DFT results

Crystal; Theory; Remark; Result
one H atom on free-standing graphene with a divacancy rebuilt as three pentagons and three heptagons; transition-state theory on r2SCAN+rVV10; "not checked against measurements; bonds of the sheet break open; rough, by a factor of ten or more; no tunnelling"; "log₁₀ of the rate in s⁻¹ of crossing the membrane's permeation barrier from the landing site (T = 25 °C) -31.3; log10 of the attempt frequency in s⁻¹ for penetrating the sheet from the landing site, 25 °C 13.8; log₁₀ of the rate in s⁻¹ of crossing the membrane's permeation barrier from the landing site (T = 400 °C) -6.5; log10 of the attempt frequency in s⁻¹ for penetrating the sheet from the landing site, 400 °C 13.5"
one Se atom on substrate-free graphene with a hexagonal six-vacancy cluster and O_C substitutions at its 6 rim sites; transition-state theory on rev-vdW-DF2 on r2SCAN+rVV10 geometries; "not checked against measurements; the atom probably desorbs more easily than it passes; assumes that the spin changes freely; rough, by a factor of ten or more; no tunnelling"; "log₁₀ of the rate in s⁻¹ of crossing the membrane's permeation barrier from the landing site (T = 25 °C) -12.5; log₁₀ of the rate in s⁻¹ of crossing the membrane's permeation barrier from the landing site (T = 400 °C) 1.7"
one Se atom on suspended monolayer hexagonal BN with a tetravacancy of one B and its three bonded neighbours; transition-state theory on RPBE-D3(0) on r2SCAN+rVV10 geometries; "not checked against measurements; bonds of the sheet break open; only between two bound sites, not for getting free; leaving the opening costs more; rough, by a factor of ten or more; no tunnelling"; "log₁₀ of the rate in s⁻¹ of crossing the membrane's permeation barrier from the landing site (T = 25 °C) -10.5; log₁₀ of the rate in s⁻¹ of crossing the membrane's permeation barrier from the landing site (T = 400 °C) 2.2"
single Cl atom on a freestanding 1H-MoS2 monolayer with one S vacancy in the top surface; transition-state theory on r2SCAN+rVV10; "not checked against measurements; bonds of the sheet break open; new bonds form within the sheet; the guest pulls one of the sheet's atoms from its place; the atom probably desorbs more easily than it passes; rough, by a factor of ten or more; no tunnelling"; "log10(k / s⁻¹) for passage through the sheet from the landing site on approach from above, 25 °C -100.0; log10 of the prefactor for crossing the barrier through the sheet in s⁻¹ (from where it lands from above, 25 °C) 12.4; log10(k / s⁻¹) for passage through the sheet from the landing site on approach from above, 400 °C -37.4; log10 of the prefactor for crossing the barrier through the sheet in s⁻¹ (from where it lands from above, 400 °C) 12.4"